The reaction O-H* + Hf(NMe2)4 → O-Hf(NMe2)3* + HNMe2 (Hf(NMe2)4 = tetrakis(dimethylamido)hafnium) at a full inhibitor layer of butyltrihydroxysilane (bound by Si(nBu)(OH)3 + OH* → SiC4H11O3* + H2O; 4.2 per nm²) on amorphous HfO2 with 6.7 OH per nm² (1.19 nm² cell, gas at 10 Pa) was studied in transition-state theory on optB88-vdW//r2SCAN+rVV10 (remark: not checked against measurements; from a constrained structure, not a true saddle; one patch of a glass that a learned potential made; other bonds change too; the final products' energy is unknown; the reference layer relaxed to a lower form; with estimated vibrations), where its log10 of the net rate per site in s⁻¹, ignoring competing reactions (150 °C) equals -66.2, its log10 of the net rate per site in s⁻¹, ignoring competing reactions (250 °C) equals -54.6 and its log10 of the net rate per site in s⁻¹, ignoring competing reactions (350 °C) equals -46.7.
The reaction [C3H4F3S]* + Ru(tmm)(CO)3 → [C3H4F3S]Ru(tmm)(CO)2* + CO (Ru(tmm)(CO)3 = tricarbonyl(trimethylenemethane)ruthenium) at a full inhibitor layer of CF3C2H4SH (bound by CF3C2H4SH → C3H4SF3* + ½ H2; 5.6 per nm²), less one molecule per cell, on bare TiN(100) (1.78 nm² cell) was studied in r2SCAN+rVV10 (remark: not checked against measurements; from a constrained structure, not a true saddle; its electronic state is in doubt), where its activation barrier (from the adsorbed state) equals 4.62 eV.